Calculated properties

Al(CH3)Cp adsorbed on Al/Sc-terminated Al3Sc(111)
functional: rev-vdW-DF2
shortest bond from adsorbate Al to surface Al: 2.59 Å
shortest bond from adsorbate Al to surface Sc: 2.84 Å
shortest bond from adsorbate C to surface Sc: 2.74 Å
longest Al-C bond length within the adsorbate: 2.53 Å
longest C-C bond length within the adsorbate: 1.47 Å